DFT results

At the optB88-vdW//r²SCAN+rVV10 level, the reaction MoH2(C5H5)* + H2 → MoH3* + CpH on methylated amorphous SiO2 (a model of SiOCH), with 2.8 Si-CH3 and 1.4 OH per nm², carrying the product of O-H* + MoCp2H2 → O-MoH2(C5H5)* + CpH (simulation cell cross-section 1.45 nm²) (remark: not checked against measurements; a higher saddle may lie on the way; an unconfirmed saddle; one patch of a glass that a learned potential made; the slab may have a lower form) shows an activation energy Ea referenced to the adsorbed state of 0.84 eV and a transition-state energy referenced to the reactants at infinite separation of 0.60 eV.

According to HSE06-D3(BJ)//r²SCAN+rVV10, the reaction MoCl5 → MoCl4* + Cl* at a full inhibitor layer of phenylphosphonic acid (bound by PhPO3H2 + OH* → PC6H6O3* + H2O; 3.6 per nm²), less one molecule per cell, on amorphous Al2O3 with 7.2 OH per nm² (1.11 nm² cell) (remark: not checked against measurements; one patch of a glass that a learned potential made; the reference layer relaxed to a lower form; the slab has a lower form) has a reaction energy to the adsorbed products, relative to the separated reactants of 0.52 eV.

At the transition-state theory on optB88-vdW//r²SCAN+rVV10 level, the reaction Ru(EtCp)2 → C14H17Ru* + H* (by C-H scission; Ru(EtCp)2 = bis(ethylcyclopentadienyl)ruthenium) at a full inhibitor layer of FC6H4NH2 (bound by FC6H4NH2 → C6H5NF* + ½ H2; 2.5 per nm²) on clean Ru(0001) (A = 1.57 nm², P = 10 Pa) (remark: not checked against measurements; with estimated vibrations) shows an activation energy for reaction out of the adsorbed state from the Arrhenius equation at 250 °C of 1.10 eV, a log10(k/s⁻¹) from the adsorbed state at 250 °C of 2.2, a log10(k_−1/s⁻¹) for the reverse step at 250 °C of 6.5 and a decadic logarithm of the reaction probability per incident molecule at 250 °C of -7.4.

According to transition-state theory on r²SCAN+rVV10, the reaction Hf(MeCp)2Me2 → C14H19Hf* + H* (by C-H scission; Hf(MeCp)2Me2 = dimethylbis(methylcyclopentadienyl)hafnium) on amorphous MoO3 with 4.1 OH per nm² (a model of molybdenum's native oxide) (1.46 nm² cell, gas at 10 Pa) (remark: this method missed its lab check on sticking probabilities; a higher saddle may lie on the way; an unconfirmed saddle; an upper limit; one patch of a glass that a learned potential made; other bonds change too; with estimated vibrations) has a base-10 logarithm of the per-site net rate in s⁻¹ at 150 °C, assuming no competing reactions of -12.1, a base-10 logarithm of the per-site net rate in s⁻¹ at 250 °C, assuming no competing reactions of -10.1, a base-10 logarithm of the per-site net rate in s⁻¹ at 350 °C, assuming no competing reactions of -8.8 and a base-10 logarithm of the per-site net rate in s⁻¹ at 450 °C, assuming no competing reactions of -8.2.

According to transition-state theory on rev-vdW-DF2//r²SCAN+rVV10, the reaction Mo(cht)(CO)2* + H2 → MoH(CO)2(cht·H)* (and then MoC9H10O2 leaves to the gas) on AlN(0001), with NH2 on three in four of the top Al atoms and NH3 on the rest, carrying the product of Mo(cht)(CO)3 → Mo(cht)(CO)2* + CO (A = 1.00 nm², P = 10 Pa) (remark: not checked against measurements; the polar slab has an unscreened field) has a log10(k/s⁻¹) from the adsorbed state at 250 °C of -3.9.

At the transition-state theory on optB88-vdW//r²SCAN+rVV10 level, MoCl5 adsorbed on a full inhibitor layer of bis(dimethylamino)dimethylsilane (bound by SiMe2(NMe2)2 + H* → SiC4H12N* + C2H7N; 2.0 per nm²) on β-Si3N4(0001) with 6.0 OH and 6.0 NH per nm² (1.50 nm² cell, gas at 10 Pa) (remark: not checked against measurements; the slab has a lower form; with estimated vibrations) shows a log10 θeq of the intact molecule at 400 °C, neglecting reactions of -7.7.

According to transition-state theory on rev-vdW-DF2//r²SCAN+rVV10, the reaction Hf(NEtMe)4 → Hf(NEtMe)3* + NEtMe* (Hf(NEtMe)4 = tetrakis(ethylmethylamido)hafnium) at a full inhibitor layer of aniline (bound by aniline → C6H6N* + ½ H2; 2.7 per nm²) on clean W(110) (A = 1.48 nm², P = 10 Pa) (remark: not checked against measurements; from a constrained structure, not a true saddle; the final products' energy is unknown; the inhibitors move aside, over an unknown barrier; with estimated vibrations) has a base-10 logarithm of the per-site net rate in s⁻¹ at 150 °C, assuming no competing reactions of -38.8, a base-10 logarithm of the per-site net rate in s⁻¹ at 250 °C, assuming no competing reactions of -32.7 and a base-10 logarithm of the per-site net rate in s⁻¹ at 350 °C, assuming no competing reactions of -28.6.

At the rev-vdW-DF2//r²SCAN+rVV10 level, diethylzinc adsorbed on a full inhibitor layer of aniline (bound by aniline → C6H6N* + ½ H2; 4.5 per nm²), less one molecule per cell, on bare TiN(100) (1.78 nm² cell) (remark: not checked against measurements; its electronic state is in doubt) shows a non-dissociative adsorption energy (negative if bound) of -0.72 eV.

At the r²SCAN+rVV10 level, the reaction MoF6 → MoF5* + F* at a full inhibitor layer of butanal (bound by butanal → C4H7O* + ½ H2; 5.9 per nm²), less one molecule per cell, on clean Mo(110) (simulation cell cross-section 1.54 nm²) (remark: not checked against measurements; other bonds change too; the inhibitors move aside, over an unknown barrier) shows a reaction energy to the adsorbed products, relative to the separated reactants of -2.67 eV.

At the ωB97M-V//r²SCAN+rVV10 level, the reaction Ru(CO)3(tmm·H)* + H2 → RuH(CO)3(tmm·H)* + H* (with that H on an atom that held the fragment) on amorphous WO3 with 4.1 OH per nm² (a model of tungsten's native oxide), carrying the product of O-H* + Ru(tmm)(CO)3 → O-Ru(CO)3(tmm·H)* (simulation cell cross-section 1.46 nm²) (remark: not checked against measurements; a product has no bond to the surface, and might desorb; one patch of a glass that a learned potential made; other bonds change too) shows a ΔE_rxn (separated reactants → adsorbed products, surface annealed) of -0.19 eV.

At the rev-vdW-DF2//r²SCAN+rVV10 level, the reaction O-[C3H9Si]* + MoCl5 → O-MoCl4* + [C3H9Si]Cl at a full inhibitor layer of (dimethylamino)trimethylsilane (bound by SiMe3(NMe2) + H* → SiC3H9* + C2H7N; 3.3 per nm²) on Si0.5Ge0.5(100) with OH on each dimer's Si and H on its Ge, on alternate sides of the row (simulation cell cross-section 1.22 nm²) (remark: not checked against measurements; a higher saddle may lie on the way; an electron may have moved between the precursor and the surface; from a constrained structure, not a true saddle; one random arrangement of the alloy) shows a transition-state energy referenced to the reactants at infinite separation of 3.10 eV and an activation energy Ea referenced to the adsorbed state of 3.79 eV.

According to r²SCAN+rVV10, the reaction Ru(tmm)(CO)3 → C7H5O3Ru* + H* (by C-H scission; Ru(tmm)(CO)3 = tricarbonyl(trimethylenemethane)ruthenium) at a full inhibitor layer of aniline (bound by aniline → C6H6N* + ½ H2; 3.4 per nm²), less one molecule per cell, on bare WC(0001), ending in W (0.88 nm² cell) (remark: not checked against measurements; the layer has a lower form) has a transition-state energy referenced to the reactants at infinite separation of -1.38 eV, an activation energy Ea referenced to the adsorbed state of 0.37 eV, a shift of the transition-state energy by the inhibitor, inhibited less uninhibited surface, each at its best site of 4.30 eV and a reaction energy to the adsorbed products, relative to the separated reactants of -2.58 eV.

According to transition-state theory on ωB97M-V//r²SCAN+rVV10, the reaction O-H* + HfCl4 → O-HfCl3* + HCl at a full inhibitor layer of methanethiol (bound by MeSH + OH* → CH3S* + H2O; 3.3 per nm²), less one molecule per cell, on a-HfO2 slab with 6.7 surface OH per nm² (A = 1.19 nm², P = 10 Pa) (remark: not checked against measurements; from a constrained structure, not a true saddle; one patch of a glass that a learned potential made; with estimated vibrations) has a base-10 logarithm of the per-site net rate in s⁻¹ at 150 °C, assuming no competing reactions of -0.5, a base-10 logarithm of the per-site net rate in s⁻¹ at 250 °C, assuming no competing reactions of 2.0 and a base-10 logarithm of the per-site net rate in s⁻¹ at 350 °C, assuming no competing reactions of 3.5.

According to optB88-vdW//r²SCAN+rVV10, MoO2Cl2 adsorbed on a full inhibitor layer of butanethiol (bound by BuSH + OH* → C4H9S* + H2O; 5.7 per nm²), less one molecule per cell, on wurtzite CoO(0001) with 5.7 bridging OH per nm² (a model of native cobalt oxide) (simulation cell cross-section 1.40 nm²) (remark: not checked against measurements; it binds more strongly between the inhibitors; this method nearly closes the oxide's gap) has a non-dissociative adsorption energy (negative if bound) of -0.67 eV.

At the transition-state theory on optB88-vdW//r²SCAN+rVV10 level, HfCl4 adsorbed on a full inhibitor layer of pyridine (bound by pyridine → C5H4N* + ½ H2; 4.7 per nm²), less one molecule per cell, on clean Cu(111) (A = 1.48 nm², P = 10 Pa) (remark: not checked against measurements; it binds more strongly between the inhibitors; rates may be too high at low temperature; with estimated vibrations) shows a log10 θeq of the intact molecule at 250 °C, neglecting reactions of -5.3.

At the transition-state theory on rev-vdW-DF2//r²SCAN+rVV10 level, the reaction O-H* + Hf(NMe2)4 → O-Hf(NMe2)3* + HNMe2 (Hf(NMe2)4 = tetrakis(dimethylamido)hafnium) at a full inhibitor layer of 3-hexyne (bound by hexyne → C6H10*; 0.6 per nm²) on disordered RuO2 layer on Ru(0001), with 3.8 OH per nm² (a model of ruthenium's native oxide) (1.57 nm² cell, gas at 10 Pa) (remark: not checked against measurements; an unconfirmed saddle; its electronic state is in doubt; one patch of a glass that a learned potential made; the separated products may be too high; with estimated vibrations) shows a base-10 logarithm of the per-site net rate in s⁻¹ at 150 °C, assuming no competing reactions of 4.1, a base-10 logarithm of the per-site net rate in s⁻¹ at 250 °C, assuming no competing reactions of 4.1 and a base-10 logarithm of the per-site net rate in s⁻¹ at 350 °C, assuming no competing reactions of 4.0.